Calculated properties

* (221) L12 IrMn₃ surface: DFT (r2SCAN) surface energy 2.1 J/m²
* Zr₃Ca₅F₂₂ (P2₁2₁2, no. 18): hybrid DFT (HSE06) calculated least direct gap 7.78 eV
* pyrochlore Pt₂Lu₂O₇: r2SCANh formation energy -2.2 eV per atom
* Sc₅S₆ (C2/m, no. 12): anisotropic Eliashberg theory in r2SCAN superconducting temperature by anisotropic Eliashberg theory in r2SCAN, with any correction for spin-orbit coupling 0.3 K